- Zr4Pt2Pd2Al3Ga in Imm2: SG4 (remark: doubtful: it includes the strain energy of another functional's geometry) energy of mixing from Zr2PtPdGa2 and Zr2PtPdAl2 in the P-6m2 structure 3.012 meV/atom